## intermetallic W₃Fe₅ [P4/mmm]
WC results
near-Fermi-level density of states (DOS, window half-width ≈ 0.2 eV): 0.782 states/eV per atom
near-EF spin polarization: 7.02 %
highest spin moment of any atom: 2.023 Bohr magnetons